compound & case & theory & remark & binding energy of the Ir 4f7/2 photoemission line (zero at the Fermi level, calibrated using one measured line) [eV] & Ir 4f7/2 CLS relative to the substrate component [eV] \\
\hline
bare Ir(111) slab & surface Ir atom (bonded to H and 9 Ir; level with the adsorbate-free surface's top heavy atom) beside the adsorbed product of the step Me* → CH2* + H* (earlier: Me is adsorbed alone), adsorbate coverage of 0.98 per nm² & RPBE ΔSCF on r2SCAN+rVV10 geometries & the product may have lower forms & 60.37 & -0.44 \\